Calculations on Re substituting for Al in NiAs-type AlAs in P63/mmc (1 in 36) with HSE06 hybrid DFT (remark: doubtful) yield a density of states within about 0.4 eV of the Fermi level of 0.207 states/eV per atom. With SG4, we obtain for AgAu4Bi2In3 in No. 156 a density of states within about 0.4 eV of the Fermi level of 0.381 states/eV per atom. With r2SCAN-L, we obtain for a neutral Si-on-C antisite in Nb4AuSiC2 in P-6m2 (32-atom cell) a density of states within about 0.4 eV of the Fermi level of 0.527 states/eV per atom. Calculations on CdPPt5 in No. 123 with optB88-vdW yield a density of states within about 0.4 eV of the Fermi level of 0.444 states/eV per atom. Calculations on cobalt-site scandium (Sc_{Co}) in BCo2 in No. 140 (1 in every 16 substituted) with HSE06 hybrid DFT (remark: doubtful: the cell isn't fully relaxed) yield a density of states within about 0.4 eV of the Fermi level of 0.237 states/eV per atom, a spin polarisation near the Fermi level of 6.71 %, a net spin moment of the cell of 20.52 μB and a largest spin moment on one atom of 1.900 μB. Calculations on Pd13Pt3 in No. 38 with r2SCAN+SOC yield a density of states within about 0.4 eV of the Fermi level of 1.550 states/eV per atom. With DFT (PBEsol), we obtain for AuCu3Ni5 in No. 44 a density of states within about 0.4 eV of the Fermi level of 1.430 states/eV per atom, a spin polarisation near the Fermi level of -31.25 %, a largest spin moment on one atom of 0.339 μB and an energy of mixing from Ni5Cu4 and Ni5Au4 in the I4/mmm structure of 1.536 meV/atom. Calculations on Sc3Se in No. 63 with DFT (PBEsol) yield a density of states within about 0.4 eV of the Fermi level of 1.052 states/eV per atom, a shear modulus (Hill average) of 44.77 GPa, a Young's modulus (Hill average) of 111.9 GPa, a Poisson's ratio (Hill average) of 0.249, a longitudinal speed of sound in a polycrystal of 5.565 km/s and a transverse speed of sound in a polycrystal of 3.215 km/s. Calculations on Al8Hf3Sc in No. 156 with BLYP yield a density of states within about 0.4 eV of the Fermi level of 0.424 states/eV per atom. With HSE06 hybrid DFT, we obtain for Ge3TaTi4 in No. 15 a density of states within about 0.4 eV of the Fermi level of 0.493 states/eV per atom. With r2SCAN meta-GGA, we obtain for boron-site nitrogen (N_{B}) (site 1 of 3) in B4Ta3W3 in No. 8 (1 in every 12 substituted) a density of states within about 0.4 eV of the Fermi level of 0.320 states/eV per atom. With HSEsol, we obtain for As4P3SY8 in No. 166 a density of states within about 0.4 eV of the Fermi level of 0.147 states/eV per atom.